Calculated properties

| formula | space group | system | method | remark | result |
|---|---|---|---|---|---|
| zinc-blende GaSb | F-43m | C on Sb's site, charge -1, no free-carrier scattering, 1e20 defects/cm³ | PBEsol (partly with r2SCAN force constants) + T-matrix and Boltzmann transport | the same calculation in r2SCAN missed its lab check on dopants that give free carriers; the defect's scattering is probably a little low; the host's gap nearly or wholly closes in this functional | lattice thermal conductivity κL at 300 K for a boundary mean free path of 20 nm 2.97 W/(m K); lattice thermal conductivity κL at 300 K for a boundary mean free path of 100 nm 5.79 W/(m K); lattice thermal conductivity κL at 300 K for a boundary mean free path of 1000 nm 11.5 W/(m K) |
| Ru(0001) (clean) vs. a-Ta2O5 (4.7 OH nm⁻²) | - | initial uptake of bis(ethylcyclopentadienyl)ruthenium after the inhibitor bis(dimethylamino)dimethylsilane (100 Pa; a full layer wherever it stays), precursor gas at 10 Pa | transition-state theory on rev-vdW-DF2//r2SCAN+rVV10 (no better than guessing on published processes) | this method missed its lab check on sticking probabilities; first steps on ideal surfaces, not a film's selectivity; one patch of a glass that a learned potential made; the slab has a lower form; this approach missed its lab check on selectivity; uptake on Ru(0001) is rough | orders of magnitude by which uptake on Ru(0001) is faster than on Ta2O5 at 150 °C 63.6 |
| one Ta atom on free-standing monolayer 1H-MoTe2 with one Te vacancy in the upper face | - | where it lands from above, in a periodic sheet of 62 atoms | r2SCAN+rVV10 | - | ε_HOMO relative to E_vac on the atom's side -4.40 eV; absolute LUMO level on the vacuum scale, atom side -3.83 eV |
| Be + Te system (two neutral atoms in free space) | - | lowest-energy electronic solution found, head-on encounter, energy as ECM | scalar-relativistic MP2 | not checked against measurements | minimum approach distance at an energy of 1 eV 1.602 Å; minimum approach distance at an energy of 3 eV 1.519 Å; minimum approach distance at an energy of 10 eV 1.342 Å; minimum approach distance at an energy of 30 eV 1.097 Å; minimum approach distance at an energy of 100 eV 0.810 Å; minimum approach distance at an energy of 300 eV 0.588 Å |
| amorphous Ga-Zn oxide (Ga:Zn = 1:2) | - | O atom (neighbours Ga at 1.83 Å (which has 4 O), Zn at 1.90 Å (3 O), Zn at 2.01 Å (4 O); 2.82 Å from the defect) at an O vacancy (charge 0; the missing O was bonded to 1 Ga and 3 Zn; nearest metals Zn at 1.5 Å, Ga at 1.7 Å, Zn at 2.0 Å, Zn at 3.1 Å and Zn at 3.2 Å) | DFT-r2SCAN | not checked against measurements; a learned potential made the glass; with the core hole its sign may differ | initial-state O 1s core-level binding energy shift relative to the O average in the defect-free film -0.74 eV; initial-state chemical shift of the O 1s XPS binding energy from the same atom's defect-free value -0.59 eV |
| gaseous WOCl4(PH3) | - | - | PBE0-D3(BJ) | - | molecular dipole 3.85 D; HOMO level -8.54 eV; calculated E_gap (HOMO-LUMO) 4.00 eV; E_ZPE 93.0 kJ/mol; S⦵(298 K) 447 J/(mol K); harmonic wavenumber of the most intense infrared absorption 368 cm⁻¹ |
| porous carbon-doped oxide (SiCOH) with a methyl-to-silicon ratio of 2:3 (Si27C18O45H54 supercell) | - | reaction Si-O + H2 → Si-H + H-O of one molecule with one Si-O bond, local geometry of one site picked for low-energy transition and final states: 1.64 Å bond from the attacked Si (3 O and 1 C ligands) to the leaving O (bound to 2 Si, 128° apart) | r2SCAN on r2SCAN+rVV10 geometries | barely checked against measurements; the glass is a bond-switching model; probably about 0.2 eV too low, to judge by coupled cluster on molecules | ETS (vs. free gas + empty glass) 2.57 eV; barrier height from the molecule's lowest-energy configuration adjacent to the bond 2.44 eV |
| amorphous mixed oxide of indium, gallium and zinc in the atomic proportions 2:1:2 | - | In atom (bonded to 6 O; 3.20 Å from the defect) at an O vacancy holding one H (charge +1; as H on metal; the missing O was bonded to 2 Ga and 1 Zn; nearest metals Ga at 1.8 Å, Zn at 2.1 Å, Ga at 2.3 Å, Zn at 2.9 Å and In at 3.2 Å) | HSE06 on r2SCAN geometries | such values missed their lab check, which had only other elements; a learned potential made the glass | ¹¹⁵In quadrupolar coupling constant C_Q -283 MHz |
| single Cu adatom on the W(110) surface alloy with 25 at.% Pt in the outermost layer | - | - | r2SCAN+rVV10 | the added element's arrangement is assumed | nearest-neighbour distance to Pt at the saddle point for the most facile hop 2.44 Å; adatom z coordinate at the saddle point of the easiest hop, with the clean surface's topmost atom at z = 0 1.92 Å; Bader charge at the saddle point of the lowest-barrier hop -0.01 e; adatom local spin magnetic moment, magnitude, by Hirshfeld analysis at the saddle of the minimum-barrier hop 0.00 Bohr magnetons |
| Ta | Im-3m | jump of one solute Hf atom into a neighboring Ta vacancy, 2.86 Å jump with fractional vector 0.5, 0.5, 0.5 | RPBE | not checked against measurements | forward hop barrier 0.51 eV |
| SiCl4 on O-precovered Mo(110) (half monolayer, threefold hollows, 2×1 periodicity) | - | molecularly adsorbed at 0.89 per nm² | vdW-DF2 | not checked against measurements; at best metastable, as a reacted form is lower in r2SCAN+rVV10 | E_ads (negative for stable adsorption) -0.43 eV |
| 3C-SiC (F-43m) with In on 3.7% of the Si sites (1.8×10²¹ cm⁻³) | - | periodic array of neutral dopants, at the undoped r2SCAN lattice, no spin-orbit coupling | DFT-r2SCAN | not checked against measurements; its carriers are neither clearly free nor bound | magnetic moment per dopant atom 0.85 Bohr magnetons; In local moment 0.07 Bohr magnetons; contribution of In's neighbours to the magnetic moment 0.28 Bohr magnetons |
| an extra Tl atom in amorphous Si3N4 | - | charge +1, mean over cells | DD-PBE0 on r2SCAN geometries | not checked against measurements; a learned potential made the glass; the guest binds to a flaw of the glass in some cells; a lower path may be missing | Em for migration 10 Å away from the lowest-energy site 6.16 eV |
| polar orthorhombic (Pca21) ZrO2 with Sc on 6.25% of the cation sites and compensating vacancies on 1.56% of the O sites | - | (001) film at +1% biaxial strain, one quasi-random Zr30Sc2O63 cell, single domain, axis 1 the long one and 3 along the polarization as counted from fluorite | DFT-PBEsol | not checked against measurements | d33,eff of a clamped film along the film normal -4.78 pm/V |
| Ti:Hf0.5Zr0.5O2 in the non-polar Pbcn phase, 9.38% Ti on cation sites | - | fully relaxed Zr15Hf14Ti3O64 supercell, one special quasi-random structure | r2SCAN+rVV10 | - | mean atomic charge of Ti from Bader analysis 2.38 e; mean atomic charge of Hf from Bader analysis 2.73 e; mean atomic charge of Zr from Bader analysis 2.70 e; mean atomic charge of O from Bader analysis -1.34 e |
| CH3NCH_ads → CH3NC_ads + H_ads step on the Ru/Si-terminated surface of CsCl-type RuSi(110) | - | - | rev-vdW-DF2 | not checked against measurements | surface reaction energy ΔE, each adsorbate in its own cell 0.19 eV |